Simulation summary

Compound, Space group, System, Method, Remark, Result
SrGeP2O8, C2/c, "neutral H interstitial, 48-atom cell, from the pure elements", r2SCAN+D3(BJ), -, E_f 2.35 eV
Th2NSbO(100) surface, I-4m2, 12.0 Å film, PBEsol, -, work function φ 3.10 eV
Nb4Mo3Cr, P4/mmm, "(110) surface, 11.2 Å film", PBEsol, -, surface energy σ 2.80 J m⁻²
Sb2Se2Te, R-3m, "Pd substituting for Sb, 1 in 14", HSE06, "doubtful: the moment doesn't fit the electron count, so bands are partly filled on this k-mesh", theoretical largest gap near EF 0.287 eV; theoretical occupied-unoccupied gap 0.000 eV; M_tot per cell 1.25 μB; maximum local spin moment 0.546 μB